Simulation summary

Crystal	System	Functional	Remark	Result
pair of neutral S and Ar atoms in vacuum	μ < 0 if Ar is δ−, lowest-energy electronic solution found	scalar-relativistic r2SCAN	-	dipole moment function μ(R) at R = 1 Å 1.91 D; dipole moment function μ(R) at R = 1.1 Å 2.14 D; dipole moment function μ(R) at R = 1.2 Å 2.38 D; dipole moment function μ(R) at R = 1.3 Å 2.62 D; dipole moment function μ(R) at R = 1.4 Å 2.84 D; dipole moment function μ(R) at R = 1.5 Å 3.01 D
gaseous SnH(NH2)	name: amidohydridotin	binary-encounter-Bethe (BEB) theory on Hartree-Fock orbitals with an ωB97M-V threshold	not checked against measurements	electron-impact ionization rate constant (Maxwellian EEDF, T_e = 2 eV) 5.1e-16 m³/s; electron-impact ionization rate constant (Maxwellian EEDF, T_e = 3 eV) 3.2e-15 m³/s; electron-impact ionization rate constant (Maxwellian EEDF, T_e = 5 eV) 1.6e-14 m³/s; electron-impact ionization rate constant (Maxwellian EEDF, T_e = 10 eV) 6.7e-14 m³/s